Q: What does rev-vdW-DF2 give for solid Hf(C15H28N3)(NMe2)3 (C15H28N3 has SMILES CN(C)C(=NC1CCCCC1)[N-]C1CCCCC1) (hypothetical molecular crystal built by substitution into the Ti analogue's structure, P21/c, 4 f.u. per primitive cell) (remark: this method missed its lab check on differences between like compounds; this functional's sublimation energies depend on the pseudopotentials)?
A: The static sublimation energy (no vibrations) is 146.9 kJ/mol, the sublimation enthalpy at 298 K (estimated as the static energy minus 2RT) is 141.9 kJ/mol, the energy to separate the crystal into unrelaxed molecules is 153.8 kJ/mol and the energy change of a free molecule on relaxing from its shape in the crystal is -6.9 kJ/mol.

Task: estimate the rev-vdW-DF2//r2SCAN+rVV10 result for the etch step *Ga + *OH + HBr(g) → *Ga-Br + H2O(g) (HBr turning OH into H2O) on OH/H2O-terminated GaN(0001) (3:1 ratio, one ligand on every top Ga) (cell area 1.05 nm²) (remark: not checked against measurements; the polar slab has an unscreened field; the surface is metastable, as it has a lower form).
Answer: reaction energy (from the separated reactants to the separated products, at the best site found) -0.63 eV

Q: What does r2SCAN+rVV10 on r2SCAN geometries give for one impact of a neutral 35 eV Ar atom on pristine amorphous InGaZnO4 surface (normal incidence, impact line 0.86 Å from an O atom 2.0 Å below the top and 1.02 Å from a Zn atom 2.0 Å below the top, slab at 0 K, at peak force on the projectile) (remark: not checked against measurements; one trajectory, not a mean; a learned potential made the glass)?
A: The potential energy (relative to the slab at rest and the projectile far away) is 18.87 eV.

Task: estimate the LAK on r2SCAN geometries result for a Zn atom (bonded to 4 O at 1.92 to 2.00 Å) in amorphous In-Ga-Zn oxide (In:Ga:Zn = 1:4:1) (defect-free, quenched sample 5) (remark: such values missed their lab check; a learned potential made the glass).
Answer: quadrupole coupling C_Q of ⁶⁷Zn 12.9 MHz